At the r2SCAN level, Ag2ZnSiO4 [Pc] (remark: signs depend on the cell's orientation) shows a r11 (electronic contribution) of 5.32 pm/V, a r31 (electronic contribution) of -1.53 pm/V, a r53 (electronic contribution) of -1.52 pm/V, a r33 (electronic contribution) of -0.46 pm/V, a r23 (electronic contribution) of -0.37 pm/V and a r13 (electronic contribution) of -0.38 pm/V.
According to r2SCAN, ordered ZnTe0.25Se0.5S0.25 [I-42m] (remark: signs depend on the cell's orientation) has a r63 (electronic contribution) of -2.26 pm/V and a r41 (electronic contribution) of -2.24 pm/V.
According to r²SCAN and r²SCAN+rVV10, MgZn2Te3 [Cc] (remark: signs depend on the cell's orientation) has a r33 (electronic contribution) of 3.54 pm/V, a r11 (electronic contribution) of -2.39 pm/V, a r62 (electronic contribution) of 2.39 pm/V, a r21 (electronic contribution) of 2.40 pm/V, a r42 (electronic contribution) of -1.71 pm/V and a r23 (electronic contribution) of -1.73 pm/V.
At the r2SCAN level, Hf3SnO8 [P2] (remark: signs depend on the cell's orientation) shows a r22 (electronic contribution) of 0.07 pm/V, a r63 (electronic contribution) of -0.06 pm/V, a r43 (electronic contribution) of -0.06 pm/V, a r32 (electronic contribution) of -0.06 pm/V, a r12 (electronic contribution) of 0.03 pm/V and a r61 (electronic contribution) of 0.03 pm/V.
At the r2SCAN level, Sc4Zr3O12 [P1] (remark: signs depend on the cell's orientation) shows a r22 (electronic contribution) of 0.08 pm/V, a r32 (electronic contribution) of -0.07 pm/V, a r11 (electronic contribution) of 0.05 pm/V, a r12 (electronic contribution) of -0.02 pm/V, a r33 (electronic contribution) of 0.01 pm/V and a r43 (electronic contribution) of -0.07 pm/V.
According to r2SCAN, NbSbO4 [Pna21] (remark: signs depend on the cell's orientation) has a r13 (electronic contribution) of 0.66 pm/V, a r23 (electronic contribution) of 0.00 pm/V, a r33 (electronic contribution) of -0.83 pm/V, a r51 (electronic contribution) of 0.66 pm/V and a r42 (electronic contribution) of 0.00 pm/V.
At the r2SCAN level, Y2GeWO8 [I-4] (remark: signs depend on the cell's orientation) shows a r41 (electronic contribution) of -0.61 pm/V, a r63 (electronic contribution) of -0.57 pm/V, a r13 (electronic contribution) of -0.18 pm/V and a r51 (electronic contribution) of -0.19 pm/V.
At the r2SCAN level, Sc2Zr8O19 [P-4m2] (remark: signs depend on the cell's orientation) shows a r51 (electronic contribution) of -0.13 pm/V and a r13 (electronic contribution) of -0.12 pm/V.
According to r²SCAN and r²SCAN+rVV10, CdIn4P4S [R3m] (remark: signs depend on the cell's orientation) has a r33 (electronic contribution) of -3.94 pm/V, a r22 (electronic contribution) of 2.87 pm/V, a r51 (electronic contribution) of 2.00 pm/V and a r13 (electronic contribution) of 1.95 pm/V.
According to r²SCAN and r²SCAN+rVV10, Sr2B2S5 [P1] (remark: signs depend on the cell's orientation) has a r53 (electronic contribution) of -1.63 pm/V, a r31 (electronic contribution) of -1.60 pm/V, a r32 (electronic contribution) of -1.39 pm/V, a r13 (electronic contribution) of 0.00 pm/V, a r43 (electronic contribution) of -1.47 pm/V and a r21 (electronic contribution) of 0.78 pm/V.
At the r²SCAN and r²SCAN+rVV10 level, Ca2MgSb2 [Cmc2_1] (remark: signs depend on the cell's orientation) shows a r23 (electronic contribution) of 0.70 pm/V, a r33 (electronic contribution) of 0.30 pm/V, a r51 (electronic contribution) of -0.73 pm/V, a r42 (electronic contribution) of 0.73 pm/V and a r13 (electronic contribution) of -0.71 pm/V.
According to r2SCAN, Li2Si2O5 [Ccc2] (remark: signs depend on the cell's orientation) has a r33 (electronic contribution) of -0.14 pm/V, a r13 (electronic contribution) of 0.01 pm/V, a r51 (electronic contribution) of 0.01 pm/V, a r42 (electronic contribution) of -0.07 pm/V and a r23 (electronic contribution) of -0.07 pm/V.
According to r2SCAN, CaMg3(CO3)4 [R32] (remark: signs depend on the cell's orientation) has a r11 (electronic contribution) of -0.78 pm/V and a r41 (electronic contribution) of 0.00 pm/V.
According to r²SCAN and r²SCAN+rVV10, In2Te2Se [I4_1md] (remark: signs depend on the cell's orientation) has a r33 (electronic contribution) of -1.92 pm/V, a r13 (electronic contribution) of 1.17 pm/V and a r51 (electronic contribution) of 1.26 pm/V.
At the r2SCAN level, ZrTi2O6 [P1] (remark: signs depend on the cell's orientation) shows a r63 (electronic contribution) of 0.14 pm/V, a r41 (electronic contribution) of 0.14 pm/V, a r11 (electronic contribution) of 0.01 pm/V, a r21 (electronic contribution) of -0.03 pm/V, a r31 (electronic contribution) of 0.00 pm/V and a r33 (electronic contribution) of -0.04 pm/V.
At the r2SCAN level, YAgSe2 [P-42_1m] (remark: signs depend on the cell's orientation) shows a r41 (electronic contribution) of 0.23 pm/V and a r63 (electronic contribution) of 0.21 pm/V.
According to r²SCAN and r²SCAN+rVV10, Ag2MgTiSe4 [I-4] (remark: signs depend on the cell's orientation) has a r41 (electronic contribution) of -5.05 pm/V, a r63 (electronic contribution) of -4.73 pm/V, a r13 (electronic contribution) of 1.66 pm/V and a r51 (electronic contribution) of 1.78 pm/V.
At the r2SCAN level, CsXeF7 [P2_13] (remark: signs depend on the cell's orientation) shows a r41 (electronic contribution) of -0.21 pm/V.
According to r2SCAN, wurtzite-derived Zn3WN4 (remark: signs depend on the cell's orientation) has a r33 (electronic contribution) of 1.65 pm/V, a r51 (electronic contribution) of -1.09 pm/V, a r13 (electronic contribution) of -1.15 pm/V, a r23 (electronic contribution) of -1.21 pm/V and a r42 (electronic contribution) of -1.12 pm/V.
According to r²SCAN and r²SCAN+rVV10, GaAlSe3 [Cc] (remark: signs depend on the cell's orientation) has a r33 (electronic contribution) of 5.34 pm/V, a r11 (electronic contribution) of -3.21 pm/V, a r23 (electronic contribution) of -1.76 pm/V, a r21 (electronic contribution) of 2.42 pm/V, a r62 (electronic contribution) of 2.38 pm/V and a r42 (electronic contribution) of -1.66 pm/V.
At the r2SCAN level, CrN2 [P-6m2] (remark: signs depend on the cell's orientation) shows a r22 (electronic contribution) of 0.47 pm/V.
At the r2SCAN level, hexagonal K2GeF6 [P6_3mc] (remark: signs depend on the cell's orientation) shows a r13 (electronic contribution) of -0.07 pm/V, a r51 (electronic contribution) of -0.07 pm/V and a r33 (electronic contribution) of -0.02 pm/V.
According to r2SCAN, CuInGeS4 [I-4] (remark: signs depend on the cell's orientation) has a r51 (electronic contribution) of -3.67 pm/V, a r13 (electronic contribution) of -3.73 pm/V, a r41 (electronic contribution) of -1.84 pm/V and a r63 (electronic contribution) of -1.87 pm/V.
At the r²SCAN and r²SCAN+rVV10 level, MgBeSn2As4 [I-4] (remark: signs depend on the cell's orientation) shows a r63 (electronic contribution) of -2.40 pm/V, a r41 (electronic contribution) of -2.41 pm/V, a r51 (electronic contribution) of -1.13 pm/V and a r13 (electronic contribution) of -1.13 pm/V.
According to r2SCAN, ZnO [P6_3mc] (remark: signs depend on the cell's orientation) has a r33 (electronic contribution) of 4.81 pm/V, a r13 (electronic contribution) of -2.21 pm/V and a r51 (electronic contribution) of -2.20 pm/V.
At the r2SCAN level, ordered BeSn0.5Si0.5As2 [I-4] (remark: signs depend on the cell's orientation) shows a r63 (electronic contribution) of -1.31 pm/V, a r41 (electronic contribution) of -1.36 pm/V, a r51 (electronic contribution) of 0.29 pm/V and a r13 (electronic contribution) of 0.28 pm/V.
At the r²SCAN and r²SCAN+rVV10 level, Rb2Se2 [P-62m] (remark: signs depend on the cell's orientation) shows a r11 (electronic contribution) of -0.16 pm/V.
According to r²SCAN and r²SCAN+rVV10, MoO2Br2 [Cc] (remark: signs depend on the cell's orientation) has a r33 (electronic contribution) of 0.76 pm/V, a r31 (electronic contribution) of 0.55 pm/V, a r53 (electronic contribution) of 0.51 pm/V, a r13 (electronic contribution) of 0.98 pm/V, a r42 (electronic contribution) of -0.39 pm/V and a r23 (electronic contribution) of -0.44 pm/V.
According to r2SCAN, LiZnP [F-43m] (remark: signs depend on the cell's orientation) has a r41 (electronic contribution) of 2.55 pm/V.
At the r2SCAN level, Mg2Si2AsP3 [C2] (remark: signs depend on the cell's orientation) shows a r32 (electronic contribution) of 2.24 pm/V, a r43 (electronic contribution) of 2.30 pm/V, a r61 (electronic contribution) of -2.23 pm/V, a r12 (electronic contribution) of -2.18 pm/V, a r41 (electronic contribution) of 1.66 pm/V and a r52 (electronic contribution) of 1.57 pm/V.
According to r²SCAN and r²SCAN+rVV10, AuCN [P6mm] (remark: signs depend on the cell's orientation) has a r51 (electronic contribution) of -1.31 pm/V, a r13 (electronic contribution) of -1.32 pm/V and a r33 (electronic contribution) of 0.02 pm/V.
At the r²SCAN and r²SCAN+rVV10 level, Ba2MgBi2 [Cmc2_1] (remark: signs depend on the cell's orientation) shows a r23 (electronic contribution) of 0.37 pm/V, a r33 (electronic contribution) of 0.63 pm/V, a r42 (electronic contribution) of 0.36 pm/V, a r13 (electronic contribution) of 0.33 pm/V and a r51 (electronic contribution) of 0.34 pm/V.